DFT results

PBEsol predicts that WMo (space group Fd-3m) (remark: doubtful) has a mean Fermi velocity of 4.853 10⁵ m/s.

PBEsol gives AuCu3-type YTl3 (space group Pm-3m, no. 221) a mean Fermi velocity of 7.340 10⁵ m/s.

LDA gives HgIrLi2 (space group I4/mmm, no. 139) (remark: doubtful) a mean Fermi velocity of 6.812 10⁵ m/s.

HSE06 gives InBi (space group P4/mmm) (remark: doubtful) a mean Fermi velocity of 9.947 10⁵ m/s.

GW (G0W0@PBE) gives TiC (space group P-6m2, no. 187) (remark: doubtful) a mean Fermi velocity of 2.703 10⁵ m/s.

PBEsol predicts that AgCu (space group P4/mmm, no. 123) (+2% uniaxial strain along [100], other dimensions held) (remark: doubtful) has a mean Fermi velocity of 11.63 10⁵ m/s and a uniaxial stress, positive in tension of 3.928 GPa.

TASK predicts that Zr2PbB (space group R-3m, no. 166) (on the lattice of Zr2GaB) (remark: doubtful) has a mean Fermi velocity of 5.882 10⁵ m/s.

LDA predicts that Rh2CuAl (space group P2/m, no. 10) (on the lattice of Ni2CuAl) (remark: doubtful) has a mean Fermi velocity of 4.836 10⁵ m/s.

LDA gives Sc2OsPd (space group P4/mmm, no. 123) (remark: doubtful) a mean Fermi velocity of 5.137 10⁵ m/s.

vdW-DF-cx predicts that CsCl-type ScSb (remark: doubtful) has a mean Fermi velocity of 2.893 10⁵ m/s.

r2SCAN gives ZrZnPbAl (space group Pmmm, no. 47) (-1.6% biaxial strain in the (001) plane) (remark: doubtful) a mean Fermi velocity of 6.051 10⁵ m/s.

optB88-vdW gives Au3Cu (space group Pm-3m, no. 221) a mean Fermi velocity of 8.483 10⁵ m/s.

PBEsol gives delta-TaN (space group Fm-3m) (remark: doubtful) a mean Fermi velocity of 9.707 10⁵ m/s.

WC gives L12 Cu3Ag (space group Pm-3m) (remark: doubtful) a mean Fermi velocity of 8.437 10⁵ m/s.

vdW-DF2 gives NbAg2 (space group Immm, no. 71) (remark: doubtful) a mean Fermi velocity of 3.057 10⁵ m/s.

AM05 predicts that Nb2C (space group P-3m1, no. 164) (remark: doubtful) has a mean Fermi velocity of 2.776 10⁵ m/s.

PBEsol predicts that BaLa2Ir (space group R-3m, no. 166) (remark: doubtful) has a mean Fermi velocity of 2.967 10⁵ m/s.

LDA gives UAl3 (space group Pm-3m, no. 221) (+2.25% uniaxial strain along [001], other dimensions held) (remark: not the ground state; doubtful) a mean Fermi velocity of 1.852 10⁵ m/s.

WC predicts that Au2NiSn (space group P4/mmm, no. 123) (remark: doubtful) has a mean Fermi velocity of 5.862 10⁵ m/s.

PBEsol gives AsS2 (space group P-3m1, no. 164) (remark: doubtful) a mean Fermi velocity of 4.991 10⁵ m/s.

optB88-vdW gives PtGe (space group P6_3/mmc, no. 194) (on the lattice of ZrGe) (remark: doubtful) a mean Fermi velocity of 5.925 10⁵ m/s.

WC predicts that ThPb (space group Pm-3m) (remark: doubtful) has a mean Fermi velocity of 3.383 10⁵ m/s.

r2SCAN gives HgSe (space group P63/mmc) a mean Fermi velocity of 1.913 10⁵ m/s.

WC gives PtBi (space group P6_3/mmc, no. 194) (on the lattice of PtSb) (remark: doubtful) a mean Fermi velocity of 8.616 10⁵ m/s.